According to RPBE//rev-vdW-DF2, the reaction AlCl3* → AlCl2* + Cl* on Al-terminated Al3Ti(110) precovered with 8.6 CH3 per nm² (supercell area of 1.4 nm²) (remark: the layer has a lower arrangement that the search missed; the barrier may be far too high, as the path may not begin at the reactant's lowest pose; the surface itself rearranges; counts from the reactant's rearranged layer; the top may be too high, as its layer is in a higher form than the reactant's; the layer is metastable; only an estimate, as no saddle converged; it binds differently on the clean surface) has a transition-state destabilization relative to the clean surface, both energies referenced to the gas (positive = less stable) of 4.46 eV.
According to ωB97X-D3(BJ), the reactant complex of the gas-phase ligand exchange MoH2Cl2 + SiH4 → MoH3Cl + SiH3Cl (triplet) has a relative entropy at 298 K and 1 bar (vs. separated reactants) of -131.9 J/(mol K), an internuclear distance R(Mo–Si) of the additional bond between the two reactant fragments of 2.84 Å, a MBO(Mo–Si) for the additional bond between reactants 1 and 2 of 0.37, a total Hirshfeld charge of the reactant 1 fragment of -0.07 e and a spin density summed over the first reactant's atoms of 1.92.
According to RPBE on rescaled r²SCAN geometries, interstitial C paired with Ni substituting for Cu in Cu in Fm-3m, cubic (108-site supercell, pair separation 3.13 Å, 3 common host neighbors, C coordinated by 6 Cu) (remark: not checked against measurements; may not be converged with the k-mesh) has an E_bind (> 0 attractive, < 0 repulsive) of -0.042 eV.
At the RPBE//r²SCAN+rVV10 level, the reaction O(surface) + Cl2(g) → 2 Cl(surface) + 1/2 O2(g) on (0001)-oriented α-quartz SiO2 with 2 Cl in place of each of 0.7 O atoms per nm² of its originally bare, siloxane-bridged surface (1.44 nm² supercell) (remark: not checked against measurements; a rebuilt layer, which a real surface needn't reach) shows an average reaction energy from zero to this coverage of -0.10 eV.
According to r²SCAN on r²SCAN+rVV10 geometries, the adsorbed product of the step Si-H* + Cu(hfac)2 → Si-Cu(hfac)* + Hhfac on Si(100)-(2×1):H with H–Si–Si–H dimers (surface coverage 0.85 nm⁻²) (remark: the product may have lower forms) has a ΔE_vac (adsorbate-covered minus adsorbate-free surface) of 0.58 eV.
At the HSE06 level, nitrogen-site sulfur complexed with gallium-site iron in gallium nitride (GaN) (lowest formation energy configuration for each q) (remark: not checked against measurements) shows a lowest principal elastic dipole moment at charge 0 (positive sign: defect expands the lattice) of 15.7 eV, a middle principal value of the elastic dipole tensor Pij at q = 0 (positive = expands the crystal) of 17.5 eV and a largest eigenvalue of the defect force-dipole tensor at charge 0 (positive when the defect expands the lattice) of 18.7 eV.
At the DD-PBE0 on HSE06 geometries level, Al on In's site next to Mo on In's site in bixbyite In2O3 in Ia-3 (charge +2, spin 1/2, on the In site with 6 O at a mean 2.18 Å and the In site with 6 O at a mean 2.19 Å, about C1 symmetry, nucleus: Mo with 6 O at 1.81 to 2.24 Å, part of the defect and with the most spin) (remark: transition-metal guests' couplings missed their lab check; the orbital term is left out, and may be large) shows an a_iso for molybdenum-95 of 96.9 MHz and an anisotropic ⁹⁵Mo hyperfine constant b (A∥ = a + 2b) of 35.0 MHz.
At the r²SCAN level, Rh_i in amorphous MgSiO3 (total cell charge 0, mean over cells of the lowest-energy site) (remark: a learned potential made the glass) shows a net atomic charge of Rh from Bader analysis of -0.09 e and a total spin magnetic moment of 1 μ_B.